First-principles data

## InGaZnO4 (amorphous), O atom (bonded to 1 In, 1 Ga and 2 Zn; 3.02 Å from the defect) at an O vacancy holding one H (charge -1; as H on metal; the missing O was bonded to 1 In and 3 Ga; nearest metals Ga at 2.0 Å, Ga at 2.2 Å, Ga at 2.5 Å, In at 2.5 Å and In at 2.9 Å)
LAK on r²SCAN geometries results
remark: such values missed their lab check; a learned potential made the glass; metals trap two of the electrons, and in HSE06 such forms are almost never as stable as charge +1
¹⁷O NMR quadrupolar coupling parameter C_Q: 2.75 MHz